{"formula": "GaSn2Sb", "sg": "I-42d", "case": "Pb substituting for Ga, 1 in 8", "xc": "rev-vdW-DF2", "remark": "doubtful: it includes the strain energy of another functional's geometry", "substitution energy E_sub [eV]": 0.56}
{"formula": "Mg-W-Rh compound Mg2WRh3", "sg": "P4/mmm, No. 123", "case": "Au_Rh (next to 8 Mg and 4 Rh), 1-in-12 replacement", "xc": "HSE", "substitution energy E_sub [eV]": -0.16}
{"formula": "Ni5GeSi", "sg": "P4/mmm, No. 123", "case": "In_Ge, 1-in-4 replacement", "xc": "PET-OMAD-S (machine-learned potential)", "substitution energy E_sub [eV]": 0.98}
{"formula": "SnPtS4 (tin platinum sulfide)", "sg": "P-3m1, No. 164", "case": "As_S (site 1 of 4), 1-in-24 replacement", "xc": "r²SCAN+D3(BJ)", "substitution energy E_sub [eV]": 2.18}
{"formula": "AgAuGa2Se4 (silver gold gallium selenide)", "sg": "I-4, No. 82", "case": "Sn_Ga (site 1 of 2), 1-in-10 replacement", "xc": "SG4", "substitution energy E_sub [eV]": 1.14}
{"formula": "CrRh3", "sg": "Pm-3m", "case": "Ru substituting for Rh, 1 in 24", "xc": "r²SCAN", "remark": "doubtful", "substitution energy E_sub [eV]": 0.29}
{"formula": "Pt2Se3Te", "sg": "C2/m, No. 12", "case": "In_Pt (next to 5 Se and 1 Te), 1-in-12 replacement", "xc": "r²SCAN+rVV10", "substitution energy E_sub [eV]": -0.32}
{"formula": "Al6C3N2", "sg": "R-3m, No. 166", "case": "In_Al (next to 1 C and 3 N), 1-in-18 replacement", "xc": "r²SCAN+SOC", "remark": "doubtful: it includes the strain energy of another functional's geometry", "substitution energy E_sub [eV]": 2.30}
{"formula": "La2Si2O7", "sg": "P1", "case": "Se substituting for O (site 1 of 14), 1 in 28", "xc": "GGA-PBEsol", "remark": "doubtful: the cell isn't fully relaxed", "substitution energy E_sub [eV]": 4.26}
{"formula": "wurtzite magnesium telluride", "case": "Hf_Mg, 1-in-18 replacement", "xc": "WC", "remark": "doubtful: it includes the strain energy of another functional's geometry", "substitution energy E_sub [eV]": 3.28}
{"formula": "α-diarsenic tritelluride", "case": "Sc_Te (site 1 of 3), 1-in-18 replacement", "xc": "MS1", "remark": "doubtful: it includes the strain energy of another functional's geometry", "substitution energy E_sub [eV]": -0.75}
{"formula": "Mn-Ni-Zn compound MnNi3Zn2", "sg": "P4/mmm, No. 123", "case": "In_Zn, 1-in-8 replacement", "xc": "r²SCAN", "substitution energy E_sub [eV]": 0.46}